First-principles data

rev-vdW-DF2 predicts that the reaction Al(C2H5)3F* → Al(C2H5)2F* + C2H5* on Al-terminated D023-ZrAl3(110) has a breaking Al-C bond distance at the TS of 3.85 Å, a magnitude of the TS imaginary frequency with the slab atoms held fixed of 49 1/cm, a Q_ads^TS (Bader, net) of -0.89 e and a zero-point energy correction to the forward activation energy of 0.01 eV.
rev-vdW-DF2 gives AlH(CH3)2* → AlH(CH3)* + CH3* over NiAl(110) terminated by Al and Ni, PF3 precoverage 3.2 nm⁻² (slab area 0.94 × 10⁻¹⁴ cm² per cell) a breaking Al-C bond distance at the TS of 2.82 Å, a magnitude of the TS imaginary frequency with the slab atoms held fixed of 84 1/cm, a Q_ads^TS (Bader, net) of 0.05 e and a zero-point energy correction to the forward activation energy of -0.04 eV.